Simulation summary

amorphous oxide with a metal composition of In:Ga:Zn = 10:1:1, In atom (neighbours O at 2.13, 2.13, 2.18, 2.22, 2.23 and 2.29 Å; nearest metal Ga at 3.10 Å), undefected host, quenched structure no. 2 by LAK ΔSCF on r2SCAN geometries (remark: not checked against measurements; a learned potential made the glass) -> core-level In 3d binding-energy shift (relative to its element's mean in the defect-free film) 0.17 eV
thermal atomic layer deposition of CoAl from CoCl2, followed by AlCl3 and then H2, on the mixed Al/Co-terminated CoAl(110) surface, doses: 10 Pa for 2 s then 100 Pa for 10 s then 100 Pa for 10 s, with 5 s purges by a mean-field microkinetic model on optB88-vdW//rev-vdW-DF2 (worse than guessing on published processes) (remark: this model missed its lab check; growth from the precursor alone may be false; saturation is unsure, as dense layers rebuild the surface; unlimited, CVD-like growth from an endless supply of gas, off the film's composition) -> net Al growth per cycle (400 °C) 0.00 atoms/nm², net Co growth per cycle (400 °C) 4.0 atoms/nm²